Calculations on Bi$_{2}$ZrO$_{5}$ in No. 36 with DFT (LDA) (remark: doubtful) yield a m$_{h}$* (harmonic average over directions) of 1.336 m_0.
Calculations on SrGaAlTe$_{2}$S$_{2}$ in No. 30 with r2SCAN+D3(BJ)-ATM (remark: doubtful) yield a m$_{h}$* (harmonic average over directions) of 0.991 m_0.
With GFN1-xTB (tight binding), we obtain for B$_{3}$N$_{2}$P in No. 119 (remark: doubtful) a m$_{h}$* (harmonic average over directions) of 0.464 m_0.
Calculations on LiBiTi$_{2}$O$_{6}$ in No. 25 with TASK (remark: doubtful) yield a m$_{h}$* (harmonic average over directions) of 2.246 m_0.
With mBEEF, we obtain for Ba$_{4}$MgS$_{5}$ in No. 166 a m$_{h}$* (harmonic average over directions) of 1.061 m_0.
Calculations on LaY5Sc2O12 in P1 with DFT-PBEsol (remark: doubtful) yield a m$_{h}$* (harmonic average over directions) of 2.182 m_0.
With vdW-DF2, we obtain for SiGeN2 in Pmn21 a m$_{h}$* (harmonic average over directions) of 0.361 m_0, a Voigt–Reuss–Hill shear modulus of 65.23 GPa, a Young's modulus E in the Hill approximation of 163.6 GPa, a highest zone-center phonon frequency of the computed cell of 910.8 1/cm, a formation energy referenced to the Pnnm phases of SiN and GeN of -12.42 meV per atom and a Voigt-Reuss-Hill Poisson ratio ν$_{VRH}$ of 0.254.
With DFT-PBEsol, we obtain for BaSrScTaO$_{6}$ in No. 8 (remark: doubtful) a m$_{h}$* (harmonic average over directions) of 1.968 m_0.